{"formula": "Al2Co3Fe (102) surface", "sg": "P4/mmm", "xc": "r²SCAN", "work function Φ [eV]": 4.4}
{"formula": "Ba3GaO5", "sg": "I4/mcm", "case": "(100) surface", "xc": "r²SCAN", "work function Φ [eV]": 2.5}
{"formula": "SnNiNd (201) surface", "sg": "Pnma", "case": "no spin", "xc": "r²SCAN", "work function Φ [eV]": 3.5}
{"formula": "Mo5B6 (131) surface", "sg": "Cmmm", "xc": "r²SCAN", "work function Φ [eV]": 4.8}
{"formula": "C15 Pt2Na (100) surface", "sg": "Fd-3m", "xc": "r²SCAN", "work function Φ [eV]": 4.4}
{"formula": "Pd4Mn (310) surface", "sg": "I4/m", "xc": "r²SCAN", "work function Φ [eV]": 4.8}
{"formula": "NiFe2B (110) surface", "sg": "Pnma", "xc": "r²SCAN", "work function Φ [eV]": 4.6}
{"formula": "Fe3Hf2Si (10-10) surface", "sg": "P6_3/mmc", "xc": "r2SCAN+rVV10", "work function Φ [eV]": 4.2}
{"formula": "Rh5Mg2GeB2 (110) surface", "sg": "P4/mbm", "xc": "r²SCAN", "work function Φ [eV]": 4.5}
{"formula": "AlZrAu2 (121) surface", "sg": "Pmmn", "xc": "r²SCAN", "work function Φ [eV]": 4.4}
{"formula": "CoWB (210) surface", "sg": "Pnma", "case": "no spin", "xc": "r²SCAN", "work function Φ [eV]": 5.0}
{"formula": "TlNi6Pr12 (411) surface", "sg": "Im-3", "case": "no spin", "xc": "r²SCAN", "work function Φ [eV]": 2.8}